Computed values

The reaction Al-O + CH3OH → Al-OCH3 + H-O of one molecule with one Al-O bond in amorphous LaAlO3 (at one 1.75 Å bond picked as typical, with the attacked Al bonded to 4 O, and the leaving O to 2 Al and 2 La at angles of 85°, 121° and 126° to the bond) was studied in r²SCAN+rVV10 (remark: a learned potential made the glass), where its calculated zone-center band gap of the bare supercell before adding the molecule equals 4.14 eV and its calculated zone-center band gap of the supercell with the intact molecule next to the reaction site equals 3.97 eV.

A pair made of lanthanum replacing hafnium and carbon replacing oxygen in m-HfO$_{2}$ (charge +2, spin 1/2, on the O site with 3 Hf at a mean 2.08 Å, about C1 symmetry, nucleus: O with 1 C at 1.42 Å and 3 Hf at 2.21 to 2.34 Å, 1.42 Å from the atom with the most spin) was studied in HSE06, where its a$_{iso}$(¹⁷O) equals -11.7 MHz, its anisotropic part b of the ¹⁷O hyperfine interaction (A∥ = a$_{iso}$ + 2b) equals -13.9 MHz, its ¹⁷O C$_{Q}$ equals -7.72 MHz, its η$_{EFG}$ equals 0.50, its spin-up minus spin-down electron count in the atom's Voronoi cell equals 0.084 electrons and its spin-up minus spin-down s occupation in the atom's PAW sphere equals 0.001 electrons.

Within r²SCAN, a boron interstitial in TaN in #189 (most stable, B replaces an N atom and kicks it out, 1 N around B, host N displaced off lattice sites) is found to have a shortest B-N interatomic distance of 1.59 Å and a B–vacancy distance (vacancy on the nearest ideal N site) of 0.35 Å.

Within r²SCAN, an O atom (bonded to 3 In and 1 Zn; 2.30 Å from the defect) at an O vacancy (charge +2; the missing O was bonded to 3 In and 1 Zn; nearest metals Zn at 2.1 Å, In at 2.4 Å, In at 2.5 Å, In at 2.6 Å and In at 3.1 Å) in non-crystalline In-Zn oxide of metal composition In:Zn = 5:1 (remark: such values missed their lab check; a learned potential made the glass) is found to have a C_Q(¹⁷O) of 2.40 MHz and a quadrupolar asymmetry of 0.66.

solid Y(C11H24N3)(C5H5)2 (C11H24N3 has SMILES CC(C)[N-]C(=NC(C)(C)C)NC(C)C) (molecular crystal, space group Pbca, 8 formula units per primitive cell, hypothetical packing copied from the Er analogue) was studied in r²SCAN+rVV10//rev-vdW-DF2 (remark: the same calculation in rev-vdW-DF2 missed its lab check on differences between like compounds), where its static-lattice sublimation energy equals 141.8 kJ/mol and its heat of sublimation at 298 K (approximated as static energy − 2RT) equals 136.8 kJ/mol.

Within ωB97M-V//r²SCAN+rVV10 with a CCSD(T) cluster correction, the reaction BH2* → BH* + H* (decomposition of an adsorbed fragment; the group's H moves to a surface C atom that is bonded to its site) at the two atoms of one dimer (C-BH2 and bare C) on diamond(001)-2×1 with H on all other surface sites (1.01 nm² surface cell) (remark: not checked against measurements; other bonds change too; the surface rearranged as it relaxed) is found to have a reaction energy (negative = exothermic) of 0.12 eV.

An ordered monolayer of the alkyne C8H6 (R-C≡CH → RCC* + ½ H2, R = phenyl) on bare Al(111) surface (Γ = 3.63 molecules nm⁻², 1/cell) was studied in r²SCAN+rVV10 on rev-vdW-DF2 geometries (remark: not checked against measurements; a thicker slab binds a little more weakly), where its SAM formation energy per molecule vs the unfunctionalized surface and gas-phase precursor (negative if exothermic) equals -0.85 eV.

Within HSE06 ΔSCF on r²SCAN geometries, F on O's site next to Ge on Ga's site in β-Ga2O3 in C2/m (charge 0, on the O site with 3 Ga at 1.84 to 1.94 Å and the Ga site with 4 O at 1.84 to 1.87 Å, atom: Ga with 1 F at 1.84 Å and 5 O at 1.87 to 2.21 Å, 1.8 Å from the defect) (remark: such values missed their lab check, which had only other elements) is found to have a Ga 2p core-level shift relative to the same site in the perfect crystal of 0.19 eV and a Ga 2p binding energy minus its site-averaged value in the defect-free lattice of 0.15 eV.

the reaction Ti(N(CH3)2)3(Cp)* → Ti(N(CH3)2)3* + (Cp)* on N/Ti-terminated TiN(100) was studied in r²SCAN+rVV10//rev-vdW-DF2 (remark: the same calculation in rev-vdW-DF2 missed its lab check; the saddle is mainly another motion than the bond's breaking), where its E$_{TS}$ − E$_{IS}$, with the adsorbed reactant as initial state equals 0.80 eV and its E$_{TS}$ relative to the gas-phase reactant equals -0.96 eV.

Within RPBE//rev-vdW-DF2, the Langmuir–Hinshelwood step MoBr$_{4}$* + Si* → MoBr$_{3}$* + SiBr* on the (110) surface of Mo precovered with 10.7 Si per nm² (surface cell area 1.12 nm²) (remark: the clean surface was searched harder than the layer; the clean surface's value is doubtful) is found to have a ΔE$_{a}$,app (covered − clean), with gas-phase reference states of 2.47 eV.

Within PBEsol on r²SCAN+rVV10 geometries, a ferroelectric Pca2_1 Hf$_{0.5}$Zr$_{0.5}$O$_{2}$(001) film sandwiched between Ti-terminated TiN(111) electrodes under short-circuit conditions (8 cation planes thick, ordered alloy, rock-salt TiN strained to fit the film, single domain, polarization counted from cubic fluorite, with Ga in place of all the outermost cations and 1/2 O removed for each outermost cation at its top interface, polarized toward the top interface) (remark: the same calculation in HSE06 missed its lab check; an interface reacted) is found to have an electron Schottky barrier height with polarization pointing away from the interface of 0.83 eV, an E$_{C}$ − E$_{F}$ at the interface that the polarisation points towards of 1.40 eV, a φ$_{Bp}$ at the interface where P points from the electrode into the film of 3.22 eV and a hole SBH at the interface on the head side of the polarization vector of 2.65 eV.

Within RPBE//r²SCAN+rVV10, the reaction 1/2 O2(g) → O(surface) on iridium (100) surface, bare before adsorption, with 10.2 × 10¹⁴ O atoms/cm² adsorbed (1.18 nm² surface cell) (remark: r2SCAN+rVV10 missed its lab check; a rebuilt layer, which a real surface needn't reach) is found to have an integral reaction energy at this coverage, averaged from zero coverage of -1.36 eV and a coverage-averaged reaction energy, 6.8 nm⁻² → this coverage of -0.76 eV.

An ordered monolayer of the sulfonic acid C12H26O3S (R-SO3H → RSO3* + H*, R = dodecyl, H* on a surface anion) on bare tetragonal SrTiO3(001), TiO2-ended (3.3 molecules per nm², 1 per cell) was studied in r²SCAN+rVV10 on rev-vdW-DF2 geometries (remark: not checked against measurements), where its SAM formation energy per molecule vs the unfunctionalized surface and gas-phase precursor (negative if exothermic) equals -3.96 eV.

Within rev-vdW-DF2, atomic F on the Ni/Si-terminated NiSi(010) surface (axes b < a < c, the most weakly bound atom of an adsorbed layer of 10.4 F atoms/nm² (6 per cell), with the others left on the surface, most stable site) (remark: metastable, as a structure with a displaced host atom lies lower) is found to have a vertical offset of F above the highest atoms of the clean substrate of 1.89 Å, a minimum F–Si interatomic distance of 1.65 Å, a distance d_F–F to the nearest neighbouring F of the overlayer of 2.47 Å and a F Bader charge of -0.80 e.

An O atom (bonded to 3 Ga; 3.04 Å from the defect) at an O vacancy (charge 0; the missing O was bonded to 3 Ga; nearest metals Ga at 1.4 Å, Ga at 1.6 Å, Ga at 2.6 Å, Ga at 3.3 Å and Ga at 3.3 Å) in amorphous Ga-Zn oxide (Ga:Zn = 5:1) was studied in HSE06 on r²SCAN geometries (remark: such values missed their lab check; a learned potential made the glass; includes a lasting rearrangement of the glass), where its C_Q(¹⁷O) equals 6.06 MHz.

Within LAK on r²SCAN geometries, a Zn atom (bonded to 4 O; 3.58 Å from the defect) at an O vacancy (charge +2; the missing O was bonded to 2 In and 2 Zn; nearest metals Zn at 2.1 Å, Zn at 2.5 Å, In at 2.5 Å, Zn at 2.9 Å and In at 2.9 Å) in non-crystalline In-Zn oxide of metal composition In:Zn = 1:3 (remark: such values missed their lab check; a learned potential made the glass; includes a lasting rearrangement of the glass) is found to have a ⁶⁷Zn quadrupolar coupling constant C_Q of 10.5 MHz.